Computed values

We ran PW6B95-D3(BJ)//ωB97X-D3(BJ) on the gas-phase abstraction ScBr3 + H → ScBr2 + HBr (remark: the same calculation in ωB97M-V missed its lab check on activation energies; the saddle lies below the separated products) and found that its activation enthalpy at 298 K (from separated reactants, doublet path) is 6.0 kJ/mol.
We ran PW6B95-D3(BJ)//ωB97X-D3(BJ) on the gas-phase abstraction Ru(EtCp)2 + OH → Ru(cyclo[C(CH2CH2)CHCHCHCH])(EtCp) + H2O (remark: the same calculation in ωB97M-V missed its lab check on activation energies) and found that its activation enthalpy at 298 K (from separated reactants, doublet path) is -18.3 kJ/mol.
We ran r²SCAN-D4//PBE0-D3(BJ) on the gas-phase reaction AlH2(iBu) → AlH + isobutane (remark: not checked against measurements) and found that its activation enthalpy at 298 K (one step) is 275.5 kJ/mol.
We ran CCSD(T)//ωB97X-D3(BJ) on GeCl4 + Si2H6 → GeCl3SiH3 + SiH3Cl (silylation, gas phase) (remark: not checked against measurements; its basis overbinds saddles with such heavy atoms, so the barrier is probably too low) and found that its activation enthalpy at 298 K (from separated reactants, singlet path) is 236.1 kJ/mol.
When the gas-phase silylation HfCl4 + SiH2Cl2 → Hf(SiHCl2)Cl3 + HCl is calculated with r²SCAN-D4//ωB97X-D3(BJ) (remark: not checked against measurements; the saddle lies below the separated products), the activation enthalpy at 298 K (from separated reactants, singlet path) is 181.7 kJ/mol.
We ran ωB97M(2)//PBE0-D3(BJ) on the gas-phase reaction GaI3 + H2S → GaI2(SH) + HI (remark: not checked against measurements; the barrier from the reactants' complex may be much higher) and found that its activation enthalpy at 298 K (one step, from separated reactants) is 40.6 kJ/mol.
When the gas-phase reaction CH3C(CH2)OH → CH3CCH + H2O is calculated with CCSD(T)//PBE0-D3(BJ) (remark: the same calculation in ωB97M-V missed its lab check on main-group barriers), the activation enthalpy at 298 K (one step) is 331.4 kJ/mol.
We ran PW6B95-D3(BJ)//ωB97X-D3(BJ) on the gas-phase oxidative addition RhCp + H2O → RhHCp(OH) (remark: the same calculation in ωB97M-V missed its lab check on activation energies) and found that its activation enthalpy at 298 K (from separated reactants, singlet path) is 33.2 kJ/mol.
When the gas-phase reaction Mo(MeCp)(CO)(NO) + B(OH)(OSiH3)2 → MoH(OB(OSiH3)2)(MeCp)(CO)(NO) (second reactant: a molecular model of boron's hydroxyl; surface modeled: silica) is calculated with r²SCAN-D4//ωB97X-D3(BJ) (remark: not checked against measurements), the activation enthalpy at 298 K (from separated reactants, singlet path) is -34.5 kJ/mol.
We ran ωB97M-V//ωB97X-D3(BJ) on the gas-phase reaction CoCp2 + Si(OH)4 → Co(OSi(OH)3)Cp + CpH (second reactant: a molecular model of a silanol, in a model with no Si-H; surface modeled: silica) (remark: not checked against measurements; the saddle lies below the separated products) and found that its activation enthalpy at 298 K (from separated reactants, quartet path) is 50.3 kJ/mol.
When the protonolysis reaction MoOCl4(g) + HI(g) → MoOCl3I(g) + HCl(g) is calculated with CCSD(T)//ωB97X-D3(BJ) (remark: the same calculation in ωB97M-V missed its lab check on activation energies; its basis overbinds saddles with such heavy atoms, so the barrier is probably too low), the activation enthalpy at 298 K (from separated reactants, singlet path) is 42.2 kJ/mol.
We ran ωB97M-V//ωB97X-D3(BJ) on the gas-phase reaction HfCpCl3 + Si(OCH3)(OSiH3)3 → Hf(CH3O)Cl3 + Si(OSiH3)3(cyclo[CHCHCHCHCH]) (second reactant: a molecular model of a methoxy group; surface modeled: silica) (remark: not checked against measurements; another of the model's groups binds in the highest saddle, which may lie too low) and found that its activation enthalpy at 298 K (from separated reactants, singlet path) is 144.5 kJ/mol.
When the gas-phase reaction HCl + cyclo[OSiH2OSiH2OSiH2OSiH2] → HOSiH2OSiH2OSiH2OSiH2Cl (second reactant: a molecular model of a siloxane ring of four Si; surface modeled: silica) is calculated with PW6B95-D3(BJ)//ωB97X-D3(BJ) (remark: not checked against measurements; part of the path wasn't followed, so the barrier may be higher), the activation enthalpy at 298 K (from separated reactants, singlet path) is 76.3 kJ/mol.
When the gas-phase silylation Nb(CH3)3Cl2 + SiH4 → Nb(SiH3)(CH3)3Cl + HCl is calculated with ωB97M-V//ωB97X-D3(BJ) (remark: not checked against measurements), the activation enthalpy at 298 K (from separated reactants, singlet path) is 168.7 kJ/mol.
We ran PBE0-D3(BJ)//ωB97X-D3(BJ) on the gas-phase abstraction Ru(EtCp)(dmpd) + OH → Ru(CH3C(CH2)CHC(CH2)CH2)(EtCp) + H2O (dmpd: 2,4-dimethylpentadienyl) (remark: the same calculation in ωB97M-V missed its lab check on activation energies; part of the path wasn't followed, so the barrier may be higher) and found that its activation enthalpy at 298 K (from separated reactants, doublet path) is -21.0 kJ/mol.
We ran CCSD(T)//ωB97X-D3(BJ) on the oxidative addition reaction PtCl2(CO)2 + SiH2Cl2 → Pt(SiH2Cl)Cl3(CO)2 in the gas phase (remark: the same calculation in ωB97M-V missed its lab check on activation energies; part of the path wasn't followed, so the barrier may be higher; its basis overbinds saddles with such heavy atoms, so the barrier is probably too low) and found that its activation enthalpy at 298 K (from separated reactants, singlet path) is 189.8 kJ/mol.
We ran CCSD(T)//ωB97X-D3(BJ) on the protonolysis reaction TaF5(g) + HCOOH(g) → Ta(HCOO)F4(g) + HF(g) (remark: the same calculation in ωB97M-V missed its lab check on activation energies; the saddle lies below the separated products; its basis overbinds saddles with such heavy atoms, so the barrier is probably too low) and found that its activation enthalpy at 298 K (from separated reactants, singlet path) is -18.9 kJ/mol.
When the gas-phase reaction MoMe6 + NH3 → MoMe5(NH2) + CH4 is calculated with CCSD(T)//PBE0-D3(BJ) (remark: not checked against measurements; the barrier from the reactants' complex may be much higher), the activation enthalpy at 298 K (one step, from separated reactants) is 76.6 kJ/mol.
When the gas-phase reaction SiHMe(OEt)2 + NH3 → SiH(NH2)(OEt)2 + CH4 is calculated with ωB97M-V//PBE0-D3(BJ) (remark: not checked against measurements; the barrier from the reactants' complex may be much higher), the activation enthalpy at 298 K (one step, from separated reactants) is 195.7 kJ/mol, the Gibbs energy of activation at 298 K and 1 bar (one step, from separated reactants) is 247 kJ/mol, the Gibbs energy of activation at 500 K and 1 bar (one step, from separated reactants) is 282 kJ/mol and the Gibbs energy of activation at 700 K and 1 bar (one step, from separated reactants) is 316 kJ/mol.
When the gas-phase reaction Ta(NtBu)(OiPr)3 → Ta(NtBu)H(OiPr)2 + Me2CO is calculated with PBE0-D3(BJ) (remark: not checked against measurements; the saddle lies below the separated products), the activation enthalpy at 298 K (one step) is 191.2 kJ/mol and the activation entropy at 298 K and 1 bar (one step) is 8 J/(mol K).
We ran ωB97M(2)//PBE0-D3(BJ) on the gas-phase reaction SnEt2 → SnHEt + C2H4 (remark: not checked against measurements; the saddle lies below the separated products) and found that its activation enthalpy at 298 K (one step) is 85.4 kJ/mol.
When the gas-phase silylation TiCpCl3 + Si2H6 → Ti(SiH3)CpCl2 + SiH3Cl is calculated with r²SCAN-D4//ωB97X-D3(BJ) (remark: not checked against measurements), the activation enthalpy at 298 K (from separated reactants, singlet path) is 193.3 kJ/mol.
When the gas-phase reaction TaCl4(NHiPr) → TaHCl4 + HN=CMe2 is calculated with r²SCAN-D4//PBE0-D3(BJ) (remark: not checked against measurements; the saddle lies below the separated products), the activation enthalpy at 298 K (one step) is 148.2 kJ/mol.
We ran r²SCAN-D4//ωB97X-D3(BJ) on the gas-phase reaction RuO4 + Si(OH)(OSiH3)3 → RuO3(OSi(OSiH3)3)(OH) (second reactant: a molecular model of a lone silanol; surface modeled: silica) (remark: not checked against measurements) and found that its activation enthalpy at 298 K (from separated reactants, singlet path) is 95.0 kJ/mol.